DFT results

formula & space group & system & functional & calculated bandgap [eV] \\
\hline
Zr$_{2}$InN & No. 63 & (001) surface, 6.9 Å slab & HSE & 0.00 \\